With an optimally tuned hybrid (PBE-based, with a spin-orbit correction), we obtain for trigonal LiAgGa<sub>2</sub>O<sub>4</sub> in P-3m1 a calculated direct–fundamental bandgap difference (optimally tuned hybrid functional) of 1.22 eV.
With r2SCAN+U, we obtain for rhombohedral ferric selenate (01-12) in R-3 (on: cation) an adsorption energy E<sub>ads</sub> of H<sub>2</sub>O on a surface metal or metalloid cation of -1.34 eV, an adsorption energy E<sub>ads</sub> of NH<sub>3</sub> on a surface metal or metalloid cation of -1.64 eV and a H<sub>2</sub>O adsorption energy minus NH<sub>3</sub> adsorption energy on a metal/metalloid cation of 0.30 eV.
Calculations on tetragonal Ta<sub>2</sub>Ru<sub>4</sub>SnGe in P4/mmm with r2SCAN meta-GGA yield a shear modulus G of 98 GPa and a modulus of elasticity in tension of 260 GPa.
With r2SCAN+U ΔSCF, scaled to measurement, we obtain for GdLuScH3O3 in Imm2 an est. first 4f-to-5d transition energy of Ce(III) in absorption of 1.98 eV.
With r2SCAN meta-GGA, we obtain for orthorhombic gallium mononitride in Pbca a ρ<sub>calc</sub> of 6.05 g cm⁻³, a formation energy with respect to competing phases of 20 meV per atom and an atomization energy per atom of 4.45 eV/atom. Experiment gives GaN (P63mc) a density of 6.1 g/cm³ (298 K) and a cohesive energy of 4.48 eV per atom (printed per chemical bond, four bonds per atom pair).
With r2SCAN meta-GGA, we obtain for cubic Ti<sub>3</sub>Cd in Pm-3n a ρ<sub>calc</sub> of 6.02 g cm⁻³, an atomization energy per atom of 3.78 eV/atom and a D(E<sub>F</sub>) of 0.904 per eV per atom.
Calculations on orthorhombic MnPt<sub>4</sub>Ga<sub>2</sub> in Ibam with r2SCAN meta-GGA yield a maximum atomic magnetic moment μ<sub>max</sub> of 3.92 μB, a μ<sub>0M</sub> of 0.00 T, an abs((N_↑ − N_↓)/(N_↑ + N_↓)) at E<sub>F</sub> of 0.00 % and a ferromagnetic stabilization energy relative to the lowest competing magnetic order of -70 meV per magnetic atom.
Calculations on monoclinic Y<sub>12</sub>AuNb<sub>3</sub>O<sub>28</sub> (100) in P2 with r2SCAN meta-GGA yield a surface energy per unit area of 1.23 J m-2.
Calculations on rhombohedral Y<sub>4</sub>Co<sub>7</sub>Ga in R-3m with r2SCAN meta-GGA (remark: the magnetic order is undecided) yield a magnetic moment per atom of 0.73 μ_B/atom.
Calculations on tetragonal AuPaO<sub>4</sub> in I4/mcm with r2SCAN meta-GGA yield a ρ<sub>calc</sub> of 10.65 g cm⁻³, a formation energy with respect to competing phases of 42 meV per atom and an atomization energy per atom of 5.75 eV/atom.
With r2SCAN meta-GGA, we obtain for orthorhombic ScAl in Cmcm a formation energy per atom of -0.44 eV/atom.
With r2SCAN meta-GGA, we obtain for MnNiSi in P-62m a ρ<sub>calc</sub> of 6.49 g cm⁻³, a formation energy with respect to competing phases of 5 meV per atom, an atomization energy per atom of 4.70 eV/atom and a D(E<sub>F</sub>) of 0.24 per eV per atom.
Calculations on trigonal ScInTeO<sub>6</sub> in P321 with r2SCAN meta-GGA yield a compression modulus of 166 GPa.
Calculations on rhombohedral Zr<sub>3</sub>N in R-3c with r2SCAN meta-GGA yield a formation energy per atom of -1.02 eV/atom.
With r2SCAN meta-GGA, we obtain for monoclinic TiSi<sub>2</sub>O<sub>6</sub> (110) in C2/m an ionization potential of 7.99 eV.
With r2SCAN meta-GGA, we obtain for rhombohedral CaGe(BO<sub>3</sub>)<sub>2</sub> in R-3 a formation energy per atom of -2.60 eV/atom.
With HSE06 hybrid DFT, we obtain for Cu2HfSi2S6 in C2 a calculated minimum direct energy gap of 2.06 eV and a bandgap calculated with spin–orbit coupling (SOC) of 1.97 eV.
With r2SCAN meta-GGA, we obtain for tetragonal In<sub>2</sub>SeS<sub>2</sub> in I4<sub>1</sub>/amd a formation energy per atom of -0.75 eV/atom.
Calculations on monoclinic YSnF<sub>7</sub> in P2<sub>1</sub> with rev-vdW-DF2 yield a formation energy per atom of -3.32 eV/atom.
With r2SCAN meta-GGA, we obtain for tetragonal Ni<sub>2</sub>GaSi<sub>2</sub> in I4/mmm a formation energy per atom of -0.14 eV/atom.
Calculations on LiNdRuSi in P4/nmm with r2SCAN meta-GGA yield a formation energy per atom of -0.51 eV/atom.
With r2SCAN meta-GGA, we obtain for orthorhombic sodium metaantimonite in Ccc2 an average volume per atom of 17.8 Å³/atom.
Calculations on orthorhombic Ba<sub>3</sub>NTe in Cmcm with DFT (PBEsol) yield a magnetic moment per atom of 0.00 μ_B/atom.
With r2SCAN meta-GGA, we obtain for a neutral missing Cu atom in trigonal KNa<sub>2</sub>Cu<sub>2</sub>AgP<sub>2</sub> in P-3m1 (Cu-rich) a defect formation enthalpy ΔH<sub>f</sub> of 1.31 eV.
With r2SCAN meta-GGA, we obtain for orthorhombic W<sub>2</sub>FeNiB<sub>2</sub> (011) in Pmn2<sub>1</sub> a surface energy per unit area of 3.36 J m-2.
With r2SCAN meta-GGA, we obtain for SmScS3 in Pnma a formation energy per atom of -2.32 eV/atom.
Calculations on tetragonal CdAlBS<sub>4</sub> in I-4 with r2SCAN+rVV10 yield a calculated energy band gap of 3.01 eV.
Calculations on HfZnAsN in P4/nmm with r2SCAN meta-GGA yield a ρ<sub>calc</sub> of 8.60 g cm⁻³ and an atomization energy per atom of 4.81 eV/atom.
Calculations on rhombohedral CuNb<sub>8</sub>Si<sub>2</sub>S<sub>16</sub>F<sub>6</sub> in R3m with vdW-DF3-opt2 yield a ρ<sub>calc</sub> of 3.96 g cm⁻³, a formation energy with respect to competing phases of 34 meV per atom and a D(E<sub>F</sub>) of 0.38 per eV per atom.
Calculations on the (10-11) surface of Pd3Se8 in R-3 (slab: large) with RPBE yield a RPBE adsorption energy of H of 0.05 eV, a RPBE-calculated adsorption energy E<sub>ads</sub> for OOH of 4.27 eV and an E<sub>ads</sub>(H) − E<sub>ads</sub>(OOH) (RPBE) of -4.22 eV.
Calculations on orthorhombic Ca<sub>6</sub>Au<sub>2</sub>Si<sub>9</sub> in Fmm2 with r2SCAN meta-GGA yield a formation energy per atom of -0.60 eV/atom.
Calculations on orthorhombic NaBeN in Cmce with QSGW yield a minimum direct band gap (QSGW) of 4.44 eV.